Calculated properties

UPd2Si2 (I4/mmm) by HSE06 -> magnetic moment 0.00 μ_B/atom
Be2Cd3Se3Te2 (No. 160) by HSE06 -> computed band gap 1.21 eV
NaClF (I4/mmm), +0.8% biaxial strain in the (110) plane by HSE06 -> computed band gap 3.62 eV
Hf2WS2Se4 (No. 156), under uniaxial strain of +1.2% in the [1-100] direction by r²SCAN+rVV10 -> cell volume per atom 23.4 Å^3/atom
Cd8SeTe7 (No. 25), in the unit cell of Hg8SeTe7 by PBEsol -> elastic-constant Debye temperature TD 163.7 K
SrCaAu2Ga2 (No. 164), -3% strain along the [0001] axis, no transverse cell relaxation by r2SCAN -> strain energy per atom 4.283 meV/atom, uniaxial stress (+ tensile, − compressive) -1.812 GPa
Ti6Cd2C (Fm-3m) by MACE-MPA-0 (machine-learned potential) -> isotropic shear modulus μ (Hill approximation) 43.38 GPa, modulus of elasticity (Hill average) 115.5 GPa, second-order elastic constant C11 141.2 GPa, second-order elastic constant C12 100.6 GPa, second-order elastic constant C44 71.76 GPa, isotropic Poisson ratio (VRH) 0.331
LuAlO3 (No. 160), in the unit cell of BiAlO3 by LDA -> conduction-band effective mass 0.36 m₀